r²SCAN run on tetragonal YPt6Zn [P4/mmm, #123] finished: mean Bader basin volume (Y) = 12.0 Å³, mean Bader basin volume (Pt) = 17.7 Å³, mean Bader basin volume (Zn) = 9.9 Å³